Task: estimate the GGA-PBEsol result for B7NP6 in I-4m2 (+1.5% biaxial strain in the (001) plane).
Answer: cell volume per atom 10.9 A^3/atom

Q: What does HSE give for Ba<sub>2</sub>Si<sub>3</sub>O<sub>8</sub> in P2<sub>1</sub> (+0.75% biaxial strain parallel to (001))?
A: The calculated min. direct gap is 6.252 eV.

Task: estimate the rev-vdW-DF2 result for 6R-TaS<sub>2</sub> in R3m (under +1.2% shear between [11-20] and [0001]).
Answer: mean density of states in a window of roughly ±0.2 eV centred on E<sub>F</sub> 0.577 states/eV per atom, strain-induced change in total energy 0.145 meV atom⁻¹ and shearing stress (τ) 0.213 GPa

Task: estimate the MACE-MPA-0 (machine-learned potential) result for KCrF<sub>2</sub>Cl<sub>2</sub> in P4/mmm (remark: not the ground state).
Answer: lowest zone-center optical phonon frequency (negative if imaginary) 80.68 1/cm

Task: estimate the LAK result for Ba<sub>2</sub>AgGa<sub>2</sub>O<sub>6</sub> in C2/m.
Answer: mean density of states in a window of roughly ±0.4 eV centred on E<sub>F</sub> 0.190 states/eV per atom

Q: What does PBEsol+SOC give for NbRh2Fe in P4/mmm?
A: The mean density of states in a window of roughly ±0.2 eV centred on E<sub>F</sub> is 0.961 states/eV per atom, the maximum spin magnetic moment on a single atom is 2.805 Bohr magnetons and the largest absolute orbital contribution to an atom's magnetic moment is 0.065 Bohr magnetons.

Task: estimate the r²SCAN result for Pt4CoNiCu8 in P2/m.
Answer: magnetic moment 0.16 μB per atom

Task: estimate the r²SCAN result for Rb2PtC6N6 in P-31m.
Answer: cell volume per atom 23.4 A^3/atom